- (2×1)-reconstructed Si(100) surface with one Cl per dimer atom, of which 3.4 per nm² are then replaced with F, recoil ejection of SiF from the surface, outward momentum normal to the surface imparted to the entire SiF moiety, attached via 3 Si–Si bonds with its Si lying 1.93 Å beneath the topmost atom, 1.18 nm² simulation cell, 0 K: RPBE on r2SCAN geometries (remark: the same calculation in r2SCAN missed its lab check on differences between elements' cohesive energies) frozen-atom removal energy (to take neutral SiF far away with every atom frozen) 5.47 eV
- (100) face of Si$_{0.5}$Ge$_{0.5}$ with a dimer reconstruction of 2×1 periodicity and one chemisorbed chlorine per dimer atom, recoil ejection of Cl from the surface, chlorine at the very top of the slab, attached through 1 Cl–Ge bond, recoiling perpendicularly outward, 0 K, 1.22 nm² cell: PBEsol on r2SCAN geometries (remark: not checked against measurements) frozen-atom removal energy (to take neutral Cl far away with every atom frozen) 3.80 eV